First-principles data

PBE+D3(BJ) run on Mo3WO8 (P-6m2) (remark: doubtful: the cell and its end members may not have kept one structure) finished: mixing energy relative to WO2 and MoO2 in the P63/mmc structure = 0.271 meV atom⁻¹
DFT-PBE run on SiC (P6_3/mmc, No. 194), neutral silicon vacancy (VSi), 48-atom host supercell finished: average displacement of first-nearest-neighbor atoms away from the defect site = 0.096 Å, displacement d_max of the most displaced host atom = 0.540 Å